| Formula | Space group | Functional | Remark | net magnetization [Bohr magnetons per atom] | experiment |
|---|---|---|---|---|---|
| HgRh2Se4 | Fd-3m | r2SCAN+rVV10 | - | 0.00 | - |
| SrGe6N8 | Imm2 | DFT (r2SCAN) | - | 0.00 | - |
| Cs8Sn7MoI8O48 | C2, monoclinic | DFT (r2SCAN) | - | 0.00 | - |
| NaHf4Ta5C8Sb2 | R-3m, rhombohedral | DFT (r2SCAN) | - | 0.00 | - |
| BiCuO2 | C2/c, monoclinic | hybrid DFT (HSE06) | - | 0.00 | - |
| Pd7Al13 | Cm, monoclinic | DFT (r2SCAN) | - | 0.00 | - |
| Hg4GeS6 | Cc, monoclinic | r2SCAN+rVV10 | - | 0.00 | - |
| W12C12H | P-6m2, hexagonal | DFT (r2SCAN) | - | 0.00 | - |
| Ca2LaGa2ZrSi2BO14 | C2, monoclinic | hybrid DFT (HSE06) | - | 0.00 | - |
| YThAsO2 | C2/m, monoclinic | r2SCAN+rVV10 | - | 0.00 | - |
| NaLaTi2O6 | Pmn21 | r2SCANh | - | 0.00 | - |
| Fe3Al2N3 | P-3m1, trigonal | DFT (r2SCAN) | - | 0.00 | - |
| Ti3Si5O16 | P1, triclinic | r2SCANh | - | 0.00 | - |
| Zr3TeO8 | P21, monoclinic | DFT (r2SCAN) | - | 0.00 | - |
| BiMgSbO6 | P-421m, tetragonal | r2SCAN+rVV10 | - | 0.00 | - |
| full-Heusler Ru2TiSi | - | r2SCAN+rVV10 | - | 0.00 | - |
| Ag2Hg4Ni3F30 | P-1, triclinic | r2SCAN+rVV10 | - | 0.00 | - |
| Sc2Hf2TaSi3 | Cmcm, orthorhombic | DFT (PBEsol) | - | 0.00 | - |
| AgCr2F7 | Imma, orthorhombic | DFT (r2SCAN) | - | 0.00 | - |
| GdZn6Sn5Sb2As9S | P1 | r2SCANh | - | 0.29 | - |
| orthorhombic LaFeO3 | Pnma | r2SCAN+U+rVV10 | - | 0.00 | saturation moment per atom = 0.0088 μB (orthorhombic perovskite, single crystal, in a saturating field, weak ferromagnetic moment of canted antiferromagnet) |
| LiMo3B8 | C2/m, monoclinic | DFT (r2SCAN) | - | 0.00 | - |
| Hf3N4 | R-3m, rhombohedral | r2SCAN+rVV10 | - | 0.00 | - |
| BaIrGe | P4/nmm, tetragonal | DFT (r2SCAN) | the magnetic order is undecided | 0.12 | - |
| HfSnSe4 | P2/m, monoclinic | r2SCAN+rVV10 | - | 0.00 | - |
| Ta3V3C | Fd-3m | DFT (r2SCAN) | - | 0.00 | - |
| In5N4 | R3m | r2SCAN+rVV10 | - | 0.00 | - |
| SrAlSbO | P63mc, hexagonal | r2SCAN+rVV10 | - | 0.00 | - |
| BiSeS | Cmc21 | vdW-DF-cx | - | 0.00 | - |
| HoCuO2 | P21/c, monoclinic | DFT (r2SCAN) | 4f moments left out | 0.00 | - |
| Ba2HoInSe5 | Cmc21, orthorhombic | r2SCAN+rVV10 | 4f moments left out | 0.00 | - |
| Sc2Zr3PbB8Bi | P3m1 | DFT (r2SCAN) | - | 0.00 | - |